Calculated properties

At the r2SCAN level, Si incorporated on the Sr sublattice in cubic perovskite SrTiO3 (remark: the perfect host is probably unstable at 0 K) shows a Bader charge of the Si atom (defect charge +2) of 3.26 e and a Bader charge of the Si atom (defect charge 0) of 1.76 e.
According to ωB97M-V//ωB97X-D3(BJ), gaseous NHBr⁻ (triplet, in loosely held pieces, anion of: bromohydridonitrogen) has an electronic energy of the singlet relative to the triplet of 0.16 eV.
According to CCSD(T)//ωB97X-D3(BJ), the gas-phase conversion of Zn(C2H5)2 to Zn(C2H5)(HCOO) via protonolysis by HCOOH with release of C2H6 (remark: the same calculation in ωB97M-V missed its lab check on activation energies; its basis overbinds saddles with such heavy atoms, so the barrier is probably too low) has an activation enthalpy at 298 K (from separated reactants, singlet path) of -3.5 kJ/mol.
At the rev-vdW-DF2 level, Ru self-diffusion along the coincidence interface of Ru(0001) with two sheets of graphene (commensurate 13:16 surface cells, θ = 13.9°, ε(graphene) = -1%, -1%) (remark: the same calculation in r2SCAN missed its lab check; an idealized interface; not relaxed in its magnetic state) shows a formation energy of the Ru vacancy of 1.15 eV.
According to r²SCAN+rVV10//rev-vdW-DF2, the surface step TiHCl3* + H* → TiCl3* + H2* on γ-TiAl(110) terminated by Al (remark: this method puts whole depositions too far uphill; the energy of spin polarization is rev-vdW-DF2's; the slab's lower magnetic state isn't used) has a reaction energy (each species adsorbed separately) of 1.24 eV.
According to PBE0-D3(BJ)//ωB97X-D3(BJ), the gas-phase dissociative electron attachment e⁻ + ZrCl3(NEt2) → ZrCl2(NEt2)⁻ + Cl (remark: not checked against measurements) has a thermochemical threshold energy at 0 K of 4.34 eV.
According to r²SCAN+rVV10, an initially pristine (10-10) surface of β-Si3N4 in which 0.8 nitrogen atoms per nm² have each been exchanged for 3 F (simulation cell with a 1.32 nm² cross-section parallel to the surface) (remark: a rebuilt layer, which a real surface needn't reach) has a mean Bader charge (added F bonded to 1 Si) of -0.87 e and a mean F-Si bond length (added F bonded to 1 Si) of 1.579 Å.
According to ωB97M-V/SMD//B3LYP-D4, the aqueous cleavage of the Si-C bond of Si(OH)F2-CH2SiH3 (a cluster model of SiC or SiCO) by F⁻ (3 further explicit waters, etchant at 1 mol/L, associative path) (remark: this method missed its lab check) has an electronic energy of the reactant complex relative to the separated reactants of -53.1 kJ/mol, an electronic energy of the first transition state relative to the separated reactants (Si-F forms) of -42.4 kJ/mol, an electronic energy of the intermediate relative to the separated reactants (adduct) of -72.6 kJ/mol, an electronic energy of the second transition state relative to the separated reactants (Si-O forms, Si-C breaks and H transfer) of 69.3 kJ/mol and an electronic energy of the product complex relative to the separated reactants of -159.4 kJ/mol.
At the optB88-vdW//r²SCAN+rVV10 level, the reaction MoO2(acac)2 → C10H13MoO6* + H* (by C-H scission; MoO2(acac)2 = bis(acetylacetonato)dioxomolybdenum) at a full inhibitor layer of acetic acid (bound by AcOH → C2H3O* + O* + ½ H2; 3.9 per nm²), less one molecule per cell, on bare Mo(110) slab (cell footprint 1.54 nm²) (remark: not checked against measurements; no path to this product was searched) shows a reaction energy (from the separated reactants to the adsorbed products) of -2.94 eV.
At the r2SCAN level, an In atom (neighbours O at 2.04, 2.09, 2.13, 2.19 and 2.22 Å; nearest metal Ga at 2.95 Å; 4.76 Å from the defect) at an O vacancy (charge +1; the missing O was bonded to 3 In; nearest metals In at 2.2 Å, In at 2.3 Å, In at 3.0 Å, Zn at 3.2 Å and In at 3.7 Å) in low-density non-crystalline InGaZnO4 (mass density 4.75 g/cm³) (remark: a learned potential made the glass; this form is never the stable one in HSE06) shows a net s spin on the atom (in its PAW sphere) of 0.007 electrons, a net p spin on the atom (in its PAW sphere) of 0.002 electrons and a net d spin on the atom (in its PAW sphere) of 0.000 electrons.
According to r2SCAN, an O interstitial in zinc-blende ZnS (space group F-43m, #216) (in the lowest-energy configuration along its migration path) (remark: not checked against measurements) has a relaxation volume (charge 0) of 11.5 Å³.
According to r²SCAN+rVV10 on rev-vdW-DF2 geometries, an ordered monolayer of the thiol C11H24S (R-SH → RS* + ½ H2, R = undecyl) on unmodified gold (111) (4.58 molecules/nm², 1 per cell) (remark: not checked against measurements; without the herringbone reconstruction) has a work function of the uncoated surface of 5.25 eV.